DFT (LDA) gives a nanosheet of CdI2-type iron dibromide [P-3m1] (1 layer) a work function of 5.06 eV.
DFT-PBE gives the (010) surface of NbW2 [Fmmm] (11.4 Å film) a work function of 4.64 eV.